Simulation summary

ωB97M-V//ωB97X-D3(BJ) run on the product complex of the gas-phase ligand exchange Ga(CH3)3 + Al(CH3)2Cl → Ga(CH3)2Cl + Al(CH3)3, singlet (remark: not checked against measurements) finished: enthalpy relative to the separated reactants at 298 K = -69.4 kJ/mol
HSE06 ΔSCF on r2SCAN+rVV10 geometries run on SiO2(101) (α-cristobalite, OSiMe3: 2.4 nm⁻², OH: 2.4 nm⁻²), Al atom (bonded to O and 2 C, and to O of the surface) of intact adsorbed AlMe2(OiPr), coverage 0.61 per nm² (remark: its lab check passed, but had no case like this; one of several forms of this termination; its calibration, in a metal, may not carry over) finished: BE(Al 2p3/2) relative to E_vac of the surface prior to adsorption (single-line experimental calibration) = 77.48 eV
r²SCAN run on m-HfO2, (O_i + Ti_Hf) complex, charge +2, atom: O with 2 O at 1.46 to 1.49 Å, 1 Ti at 2.20 Å and 1 Hf at 2.70 Å, part of the defect finished: ground-state partial charge on oxygen from Bader analysis = -0.14 e
HSE run on Si2ON2 (space group Cmc2_1), point defect Zn_i, with the pure elements as reservoirs (remark: a lower state may be missing; not checked against measurements) finished: energy of defect formation with the Fermi level at the gap centre = 3.52 eV, favored charge state for the Fermi level at the gap center = 1 e, E_f(q = +2, EF = E_VBM) = -2.78 eV, E_f(q = +1, EF = E_VBM) = 0.22 eV, E_f(q = 0, EF = E_VBM) = 3.67 eV, E_f(q = -2, EF = E_VBM) = 15.21 eV
r2SCAN+rVV10//rev-vdW-DF2 run on Rh(CH3)(CO)2 adsorbed on Rh(211) (remark: the same calculation in rev-vdW-DF2 missed its lab check; the slab's lower magnetic state isn't used) finished: formation energy referenced to solid Rh and gas-phase CH4, H2O and H2 = 2.18 eV
ωB97X-D3(BJ) run on homogeneous gas-phase ligand metathesis MoF6 + SiH3N(CH3)2 → Mo(N(CH3)2)F5 + SiH3F finished: ΔS‡(298 K, 1 bar) relative to separated reactants on the singlet surface = -206.2 J/(mol K), change in zero-point energy on going from the free reactants to the singlet transition state = 13.7 kJ/mol
ωB97M-V//PBE0-D3(BJ) run on the gas-phase reaction SnBr4 + H2S → SnBr3(SH) + HBr (remark: not checked against measurements) finished: molar enthalpy of reaction, Δ_rH_m, at 298 K = 34.3 kJ/mol, ΔG_rxn at 298 K and 1 bar = 28 kJ/mol, ΔG_rxn at 500 K and 1 bar = 23 kJ/mol, ΔG_rxn at 700 K and 1 bar = 19 kJ/mol
scalar-relativistic CCSD(T) run on free pair of neutral argon and manganese atoms, lowest electronic state found, spin-unrestricted (remark: unlike r2SCAN's) finished: excess of α over β electrons at an interatomic distance of 1.5 Å = 5
r2SCAN+rVV10 run on adsorbate-free, TiO2-terminated (001) slab of tetragonal SrTiO3, etch step *Ti + *OH + HBr(g) → *Ti-Br + H2O(g) (HBr turning OH into H2O, with its Br going to Ti; once the site has reacted with 1 HBr), 1.21 nm² cell (remark: the reference surface relaxed to a lower form) finished: O-Ti distance at the transition state, a bond that the reaction breaks, longer of two = 2.27 angstrom, lower bound on the magnitude of the transition-state imaginary frequency = 125 cm^-1
GGA-PBEsol run on single Cu adatom on Ta(110) with Ru in a quarter of its top layer (remark: not checked against measurements; the added element's arrangement is assumed) finished: Ed (hopping, easiest direction) = 0.507 eV
RPBE//r2SCAN+rVV10 run on bare Cu(111), reaction ZnEt2 → ZnEt* + Et* (dissociative adsorption), 0.88 nm² cell (remark: not checked against measurements) finished: E_ads before reaction (negative = bound) = 0.46 eV, energy of the product relative to the separated reactants = 0.12 eV
DD-PBE0 on r2SCAN geometries run on Ba interstitial in a-Si3N4, Fermi level at mid-gap (remark: not checked against measurements; a learned potential made the glass; no lower charge was tried; the guest binds to a flaw of the glass in some cells) finished: energetically favored charge state = 0.00 e
harmonic transition-state theory on rev-vdW-DF2 run on surface dissociation step SiH2Cl* + * → SiH2* + Cl* on Ni/Si-terminated NiSi(111) (remark: this method missed its lab check on barriers) finished: log10(k1/s⁻¹), forward step, T = 200 °C = 8.7, log10(k1/s⁻¹), forward step, T = 300 °C = 9.3, log10(k1/s⁻¹), forward step, T = 400 °C = 9.8, log10 of the reverse rate constant in s⁻¹ at 300 °C, per site at unit coverages = 5.2
PBE0-D3(BJ)//ωB97X-D3(BJ) run on H⁺ + H2CN + 2e⁻ channel in electron ionization of gaseous CH2=NH, parent molecule: methanimine finished: thermochemical threshold Eth(0 K) = 17.21 eV
PBE0-D3(BJ)//ωB97X-D3(BJ) run on gaseous SFCl, name: chlorofluorosulfur (remark: this method's mean absolute error is over its lab check's limit) finished: adiabatic electron affinity (AEA) = 1.87 eV
r2SCAN+rVV10 run on w-ZnO:Be with Be at 33.3% of cation sites, stress-free, one quasi-random Zn32Be16O48 cell, single domain (remark: this method missed its lab check) finished: piezoelectric charge constant d33 = 7.3 pm/V, piezoelectric charge constant d31 = -3.7 pm/V, piezoelectric charge constant d15 = -7.0 pm/V, d33,f with in-plane substrate clamping, along c = 4.01 pm/V